DFT results

HSE06 predicts that InPO2 [R-3m] has a C33 of 346.5 GPa, a C44 of 53.63 GPa, a Poisson's ratio from the Hill-averaged bulk and shear moduli of 0.318, a longitudinal wave speed cL in a polycrystal of 6.398 km/s, a speed of sound (shear waves, polycrystal) of 3.306 km/s and an elastic Debye temperature θD of 460.6 K.

HISS+SOC gives Ga₄Te₃Se [P3m1] (strained +2.25% in shear between [0001] and [112̄0]) a computed band gap of 1.24 eV.

GGA-PBEsol predicts that LaAgNiZn [R3m] has a C13 of 60.42 GPa, a C33 of 101.7 GPa, a C44 of 25.66 GPa, a ħω_p (directional average) of 4.463 eV, an unscreened plasma energy in the basal plane of 5.007 eV and a c-axis Drude plasma frequency of 3.102 eV.

HISS+SOC gives CdHg₂Zn₂Se₅ [R3m] a computed direct band gap of 1.083 eV and a hole conductivity effective mass (directional harmonic mean) of 0.200 mₑ.

LDA gives KLiPdO₂ [C2/m] a computed band gap of 1.17 eV.

AM05 predicts that KNa₂CdH₅ [Immm] has a formation energy of -0.04 eV/atom.

HSE06+D3(BJ) predicts that Bi₂Cl₂I₃Br [P1] has a formation energy of -0.93 eV/atom.

GGA-PBEsol predicts that Hf₂ZnGa [Fm3̄m] has a volume per atom of 17.5 A^3/atom.

GGA-PBEsol gives CdYZn₄ [P6/mmm] a density of states within about 0.2 eV of the Fermi energy of 0.455 states/eV per atom, a ħω_p (directional average) of 5.692 eV, an unscreened plasma energy in the basal plane of 5.371 eV, a c-axis Drude plasma frequency of 6.285 eV, a ρ0λ averaged over transport directions of 10.99 10⁻¹⁶ Ω m² and a basal-plane ρλ of 12.32 10⁻¹⁶ Ω m².

HSE06 predicts that MgZn₃S₄ [P3m1] (lattice parameters set to MgCd₃S₄ values) (remark: without LO-TO splitting) has a maximum zone-center phonon frequency (no LO-TO splitting) of 314 cm⁻¹.

HSE06 predicts that YIn₂AlN₄ [Cmmm] has a computed band gap of 1.53 eV.

PET-MAD-S 1.6 (machine-learned potential) predicts that rock-salt GaTe [Fm-3m] (+2.25% shear strain between [001] and [110]) has a strain energy of 1.038 meV/atom and a shear component of the stress tensor of 0.585 GPa.

PET-OMat-S (machine-learned potential) predicts that RbLi₂BiBr₃Cl₃ [P1] has a highest Gamma-point phonon wavenumber of the calculated cell of 264.1 cm⁻¹ and an alloy formation enthalpy from the R3̄ parent compounds RbLi₂BiCl₆ and RbLi₂BiBr₆ of -1.137 meV/atom.

BLYP predicts that Rb₃P [P6₃/mmc] has a density of states within about 0.2 eV of the Fermi energy of 0.766 states/eV per atom, a Voigt–Reuss–Hill shear modulus of 3.62 GPa, a Hill-averaged Young's modulus of 9.87 GPa, a C11 of 15.87 GPa, a C12 of 12.68 GPa and a C13 of 5.51 GPa.

r²SCAN gives LiSnP [P6₃mc] (lattice parameters set to LiZnP values) a ⟨dNN⟩ of 2.399 Å and an avg. NN distance at the Sn site (10 neighbors) of 2.668 Å.

HISS gives CoMo3 [Immm] a lowest zone-centre optic mode frequency (negative when imaginary) of 168.3 cm⁻¹.

PET-MAD-S 1.6+D3(BJ) (machine-learned potential) gives double perovskite Sr₂AlNbO₆ (+3% [111] uniaxial strain) a strain energy of 9.464 meV/atom and a uniaxial stress (+ tensile, − compressive) of 8.525 GPa.

LDA predicts that InAl₃Sb₄ [P4̄3m] (P = 3 GPa) has a volume per atom of 28.6 A^3/atom.

PBEsol+D3 predicts that KCs₂P [Fm3̄m] has a volume per atom of 35.2 A^3/atom.

r²SCAN predicts that BaRh2As2 [I4/mmm] (on the lattice of BaRh2P2) has a ⟨dNN⟩ of 2.595 Å and an avg. NN distance at the As site (4 neighbors) of 2.415 Å.

HISS predicts that InGa₃P₃As [R3m] has a computed band gap of 2.12 eV.

PET-OMat-S (machine-learned potential) predicts that MgHgGe₂As₄ [I4̄] has a K0 of 50 GPa.

HSE06 predicts that InBiO₂ [P6₃/mmc] has a volume per atom of 16.6 A^3/atom.

GGA-PBEsol predicts that BaSrAuBi [F4̄3m] has a me* of 0.11 mₑ.